We ran r²SCAN on K2PtTe2 [Cmc21] (remark: without LO-TO splitting) and found that its top zone-centre optical mode is 179 cm⁻¹. We ran HSE on CaHfIr₂Al [#119] (remark: without LO-TO splitting) and found that its top zone-centre optical mode is 310 cm⁻¹.